Calculated properties

1. hydroxylated (101) face of α-cristobalite SiO<sub>2</sub> with 4.9 OH nm⁻² present as single silanols, loss peak (mostly the antisymmetric N-C stretch of CH3 bonded to N) in the infrared difference spectrum (after less before, reacting groups only, field normal to the surface, 20 cm-1 line width) of the step O-Mo(NMe2)3* → O-MoH(NMe2)2* + MeN=CH2 (earlier: Mo(NMe2)4 binds at O-H and loses NMe2 as HNMe2), lateral cell size 1.6 nm²: r²SCAN+rVV10 (remark: not checked against measurements; the product may have lower forms) per-cell reduction in infrared intensity I<sub>IR</sub>, from peak height as a single-line equivalent 9.4 km/mol
2. amorphous Al<sub>2</sub>O<sub>3</sub> with a surface OH density of 7.2 nm⁻², loss peak (mostly the bend of OH bonded to two Al) in the infrared difference spectrum (after less before, reacting groups only, field normal to the surface, 20 cm-1 line width) of the step O-H* + HfCl4 → O-HfCl3* + HCl, lateral cell size 1.1 nm²: r²SCAN+rVV10 (remark: not checked against measurements; one small patch, and a learned potential made the glass; other bonds also changed, which the equation doesn't show; the product may have lower forms) per-cell reduction in infrared intensity I<sub>IR</sub>, from peak height as a single-line equivalent 20 km/mol
3. bare (111)-oriented Rh, loss peak (mostly the symmetric B-F stretch of F bonded to B) in the infrared difference spectrum (after less before, reacting groups only, field normal to the surface, 20 cm-1 line width) of the step F* + BF2* → BF3 (earlier: BF3 dissociates at its bond to F), lateral cell size 1.0 nm²: r²SCAN+rVV10 (remark: not checked against measurements; the product may have lower forms) per-cell reduction in infrared intensity I<sub>IR</sub>, from peak height as a single-line equivalent 130 km/mol
4. H-terminated Si(110) (apart from the reaction site), loss peak (mostly the Si-H stretch of SiH bonded to three Si) in the infrared difference spectrum (after less before, reacting groups only, field normal to the surface, 20 cm-1 line width) of the step SiHCl3(g) → SiHCl2* + Cl* (at two bonded surface atoms (bare Ge and bare Ge)), lateral cell size 1.3 nm²: r²SCAN+rVV10 (remark: not checked against measurements; the product may have lower forms) per-cell reduction in infrared intensity I<sub>IR</sub>, from peak height as a single-line equivalent 15 km/mol
5. hydroxylated m-HfO<sub>2</sub>(-111) surface (OH coverage: 2.3 nm⁻² terminal, 2.3 nm⁻² bridging), loss peak (mostly the O-H stretch of OH bonded to Hf) in the infrared difference spectrum (after less before, reacting groups only, field normal to the surface, 20 cm-1 line width) of the step O-H* + Si2Cl6 → O-Si(SiCl3)Cl2* + HCl (SiCl3 = trichlorosilyl), lateral cell size 1.3 nm²: r²SCAN+rVV10 (remark: not checked against measurements; the product may have lower forms) per-cell reduction in infrared intensity I<sub>IR</sub>, from peak height as a single-line equivalent 13 km/mol
6. AlN(10-10) with all Al on-top sites singly occupied by NH<sub>2</sub> and all N on-top sites by H, loss peak (mostly the antisymmetric N-H stretch of weakly hydrogen-bonded NH2 bonded to Al) in the infrared difference spectrum (after less before, reacting groups only, field normal to the surface, 20 cm-1 line width) of the step N-H* + MoO2Cl2 → N-MoO2Cl* + HCl, lateral cell size 0.9 nm²: r²SCAN+rVV10 (remark: not checked against measurements; the product may have lower forms) per-cell reduction in infrared intensity I<sub>IR</sub>, from peak height as a single-line equivalent 1.7 km/mol